| compound | space group | case | theory | remark | formation enthalpy [eV per atom] |
|---|---|---|---|---|---|
| ordered In₀.₅Sc₀.₅N | P3m1 | - | MACE-MPA-0 (machine-learned potential) | - | -0.8 |
| Lu₄GdPd₂In₄ | Pbam | - | PBE+U | - | -0.7 |
| Zn₃Sb₂P₄ | P4̄3m | - | MACE-MPA-0 (machine-learned potential) | - | 0.1 |
| PbGe4S5 | I4/mmm | - | AM05 | doubtful: it includes the strain energy of another functional's geometry | -0.2 |
| Sr₂ZrPbO₆ | Pmm2 | - | SevenNet-0+D3(BJ) (machine-learned potential) | - | -2.5 |
| Zr₂Ni₈AgGa | R3m | - | DFT-PBE | - | -0.4 |
| Sn₃Ge₂C | Imm2 | - | DFT-PBE | doubtful: it includes the strain energy of another functional's geometry | 0.4 |
| Hf₃TiAl₂C₂ | P3̄m1 | P3̄m1 site ordering, fraction of unlike pairs = 17% | PET-MAD-S 1.6 (machine-learned potential) | - | -0.8 |